Calculated properties

Compound, Case, Method, Bond order between vanadium and fluorine from Wiberg analysis, Wiberg bond index (WBI) of the V–oxo bond, Minimum V–OH Wiberg bond order, WBI_max(V–OH)
aqueous [VOF(OH)3]²⁻, "distorted square pyramidal, doublet", ωB97M-V/SMD//B3LYP-D4 with no outer waters, 0.42, 1.72, 0.55, 0.57